Simulation summary

Nb2MgB6 (space group P6/mmm) / PET-OMAD-S (machine-learned potential) (remark: without LO-TO splitting) / ω_max(Γ) 823 1/cm
beta-Al2TiO5 (space group Cmcm), +2% uniaxial strain along [001] / GGA-PBEsol / static dielectric constant κ 17
Al5N2P3 (space group R3m) / HSE / average volume per atom 16 Å³/atom
SnZnAg2S3Se (space group Cm) / r²SCAN / directional harmonic mean hole mass ⟨1/mh*⟩⁻¹ 0.286 m_e